DFT results

a single Ru adatom on Cu(100) with Co in a quarter of its top layer | transition-state theory on r²SCAN+rVV10 with PBEsol's prefactor (remark: not checked against measurements; the added element's arrangement is assumed) | k<sub>hop</sub> per path along the easiest direction (T = 25 °C) 8.5e-06 s⁻¹ | k<sub>hop</sub> per path along the easiest direction (T = 100 °C) 0.031 s⁻¹ | k<sub>hop</sub> per path along the easiest direction (T = 250 °C) 350 s⁻¹ | k<sub>hop</sub> per path along the easiest direction (T = 400 °C) 62000 s⁻¹
isolated O adatom on Ru(0001) | transition-state theory on PBEsol with r²SCAN+rVV10's prefactor (remark: the same calculation in r2SCAN+rVV10 missed its lab check on barriers) | k<sub>hop</sub> per path along the easiest direction (T = 25 °C) 7.1 s⁻¹ | k<sub>hop</sub> per path along the easiest direction (T = 100 °C) 2000 s⁻¹ | k<sub>hop</sub> per path along the easiest direction (T = 250 °C) 1.2e+06 s⁻¹ | k<sub>hop</sub> per path along the easiest direction (T = 400 °C) 4.3e+07 s⁻¹
a single Ru adatom on Mo(110) with In in a quarter of its top layer | transition-state theory on r²SCAN+rVV10 (remark: not checked against measurements; the added element's arrangement is assumed) | k<sub>hop</sub> per path along the easiest direction (T = 25 °C) 8.4e-15 s⁻¹ | k<sub>hop</sub> per path along the easiest direction (T = 100 °C) 1.6e-09 s⁻¹ | k<sub>hop</sub> per path along the easiest direction (T = 250 °C) 0.0017 s⁻¹ | k<sub>hop</sub> per path along the easiest direction (T = 400 °C) 3.8 s⁻¹
isolated Cu adatom on W(110) with 25% Ti in the top layer | transition-state theory on RPBE with r²SCAN+rVV10's prefactor (remark: not checked against measurements; the added element's arrangement is assumed) | k<sub>hop</sub> per path along the easiest direction (T = 25 °C) 48000 s⁻¹ | k<sub>hop</sub> per path along the easiest direction (T = 100 °C) 1.7e+06 s⁻¹ | k<sub>hop</sub> per path along the easiest direction (T = 250 °C) 9.5e+07 s⁻¹ | k<sub>hop</sub> per path along the easiest direction (T = 400 °C) 9e+08 s⁻¹